We ran GGA-PBEsol on Ag₃VO₄ [C2/c] (-1.5% biaxial strain parallel to (001)) and found that its electron effective mass is 1.27 electron masses. We ran GGA-PBE on Ba₂HgZnO₄ [P2] and found that its electron effective mass is 0.76 electron masses. We ran LDA on Mg₄Se₃S₅ [P1] and found that its electron effective mass is 0.19 electron masses. We ran GGA-PBEsol on Na₃VO₄ [I-42m] and found that its electron effective mass is 2.15 electron masses. We ran GGA-PBE on Zn₃P₂O₈ [C2/c] ([010] axis strained by +2.4%, remaining dimensions unchanged) and found that its electron effective mass is 0.44 electron masses. When HfTiO₄ [P2₁/c] ([001]–[010] shear strain: +4.5%) is calculated with WC, the electron effective mass is 0.97 electron masses. When GeSi₂N₄ [Pm] (-0.75% biaxial strain parallel to (100)) is calculated with GFN1-xTB (tight binding) (remark: doubtful), the electron effective mass is 1.26 electron masses. When CsBa₂PI₂ [P-6m2] ([0001]–[11-20] shear strain: +3.38%) is calculated with PBE+D3, the electron effective mass is 0.32 electron masses. When WCrO₆ [Pm] is calculated with GGA-PBE, the electron effective mass is 1.78 electron masses. We ran GGA-PBEsol on Pb7Bi4Se13 [C2/m] (-1% uniaxial strain along [100]) and found that its electron effective mass is 0.14 electron masses. When scheelite HfGeO₄ (under 20 GPa) is calculated with GGA-PBEsol, the electron effective mass is 0.78 electron masses. We ran revPBE+D3 on Mg₃Cd₄HgSe₈ [Pm] (+2% biaxial strain parallel to (010)) and found that its electron effective mass is 0.12 electron masses.